First-principles data

Task: estimate the one-shot HSE06 on r2SCAN+rVV10 orbitals and geometries result for a freestanding (100)-oriented tetragonal Hf0.5Zr0.5O2 (P42/nmc) thin film with a thickness of 12 cation layers (indexed on a 3.6 × 3.6 × 5.2 Å cell, Hf and Zr in alternate planes, bare) (remark: not checked against measurements; it may have no barrier to the lower form; only metastable).
Answer: surface formation energy (mean of both faces) 1.4 J/m² and relative energy with the bulk monoclinic (P21/c) phase set to zero 395.6 meV per cation

Q: What does ωB97M-V/SMD//B3LYP-D4 with no outer waters give for the reaction of [In(H2O)6]³⁺ with NH3 in water to yield [In(NH3)(H2O)5]³⁺ and H2O (remark: this method missed its lab check; the method's mean absolute error on like measurements is 8.1 log units)?
A: The log₁₀ K_bind (25 °C) is 8.8 and the ΔrG⦵(25 °C) is -50.1 kJ/mol.

Q: What does r2SCAN + Landauer transport give for the fcc Cu(111) / D513 Pd2Al3(11-20) junction (listed from the bottom up, matched at 20:3 surface cells, strained by up to 1.1%, each crystal's close-packed rows turned from the last one's by 13°) (remark: this method missed its lab check on sharp joins of pure metals; an idealized interface)?
A: The specific resistance (resistance × area) is 0.686 fΩ m², the electron reflection coefficient R (mean), bottom Cu side incidence is 56.1 %, the average reflection probability of electrons arriving from the overlying Pd2Al3 is 10.8 % and the conductance per area from the Landauer formula is 0.4871 ×10¹⁵ S/m².

Q: What does ωB97M-V/SMD//B3LYP-D4 with no outer waters give for aqueous [AlF(OH)(H2O)4]⁺ (octahedral, singlet)?
A: The HOMO eigenvalue is -10.823 eV, the energy of the lowest unoccupied molecular orbital (which may be diffuse) is 0.385 eV, the ΔE_solv (continuum model) is -346.7 kJ/mol and the magnitude of the dipole moment with the center of mass as origin is 5.26 D.